monoclinic ordered Mo₀.₂₅W₀.₇₅Si₂ (space group C2/m) by MACE-MPA-0 (machine-learned potential) → softest optical mode frequency at q = 0 (negative if unstable) 104.5 cm⁻¹
Al5PAs4 (space group Cm), on the lattice of Ga5PAs4 by r²SCAN+D4 (remark: doubtful) → conduction-band effective mass 0.32 m_0
orthorhombic Ta₃N₅ (tantalum(V) nitride) (space group Cmcm) by DFT-PBEsol → hole conductivity effective mass (directional harmonic mean) 0.534 m_0
monoclinic AuNaBr₃ (space group C2/m) by DFT-PBE → atomic volume 32.3 A^3/atom